Simulation summary

With r²SCAN, we obtain for the (111) surface plane of manganese distannide in I4/mcm, No. 140 a surface energy of 0.8 J/m2.

With r²SCAN, we obtain for the (111) surface of NiAuSn in Pnma (no spin) a surface energy of 1.0 J/m2.

Calculations on the (121) surface of ZnAl2Se2S2 in Imma with r²SCAN yield a surface energy of 0.5 J/m2.

Calculations on the (110) surface plane of Ti3GeO8 in C222, No. 21 with r2SCAN+U yield a surface energy of 1.1 J/m2.

Calculations on the (20-21) surface of Ti2SiC in P63/mmc with r²SCAN yield a surface energy of 2.1 J/m2.

With r²SCAN, we obtain for the (230) surface plane of Mg3WN4 in Pmn21, No. 31 a surface energy of 1.3 J/m2.

With r²SCAN, we obtain for the (20-21) surface of CaPt6Ga4 in P-6m2 a surface energy of 1.3 J/m2.

With r²SCAN, we obtain for the (10-12) surface of AlB2-type MgB2 in P6/mmm a surface energy of 2.1 J/m2.

With r2SCAN+U+rVV10, we obtain for the (111) surface plane of Ba2Ag2O5 in Pna21, No. 33 (remark: perhaps lowered by a distortion) a surface energy of 0.9 J/m2.

With r2SCAN+rVV10, we obtain for the (10-14) surface plane of RbBiSe2 in R-3m, No. 166 a surface energy of 0.3 J/m2.

With r2SCAN+rVV10, we obtain for the (201) surface plane of Na8As2Se in C2/m, No. 12 a surface energy of 0.3 J/m2.

With r²SCAN, we obtain for the (11-23) surface plane of Zr2NiAl3 in R-3m, No. 166 a surface energy of 1.9 J/m2.

Calculations on the (010) surface plane of Li3PaSe4 in P2/c, No. 13 with r²SCAN yield a surface energy of 0.3 J/m2.

With r2SCAN+rVV10, we obtain for the (201) surface plane of CuMgInTe3 in Cm, No. 8 (remark: may be polar) a surface energy of 0.5 J/m2.

Calculations on the (001) surface plane of CuCd2InSe4 in I-42m, No. 121 with r2SCAN+rVV10 yield a surface energy of 0.6 J/m2.

Calculations on the (101) surface plane of BaCaSn in Pnma, No. 62 with r2SCAN+rVV10 yield a surface energy of 0.7 J/m2.

With r²SCAN, we obtain for the (111) surface of thortveitite-type Sc2Ge2O7 in C2/m a surface energy of 1.1 J/m2.

With r²SCAN, we obtain for the (100) surface plane of AlTiTaO6 in P42nm, No. 102 a surface energy of 1.2 J/m2.

With r²SCAN, we obtain for the (01-12) surface plane of FeCo4Ni4 in P-3m1, No. 164 a surface energy of 2.4 J/m2.

With r2SCAN+rVV10, we obtain for the (100) surface of MnTe in F-43m a surface energy of 0.5 J/m2.

Calculations on the (001) surface plane of BaIn4Te7 in Pmn21, No. 31 with r²SCAN yield a surface energy of 0.3 J/m2.

Calculations on the (010) surface plane of UZr3Tc4 in Pmmm, No. 47 with r²SCAN yield a surface energy of 2.0 J/m2.

With r²SCAN, we obtain for the (01-11) surface plane of cesium chlorate in R3m, No. 160 a surface energy of 0.2 J/m2.

With r2SCAN+rVV10, we obtain for the (100) surface plane of Cd4TeS3 in Pmn21, No. 31 a surface energy of 0.5 J/m2.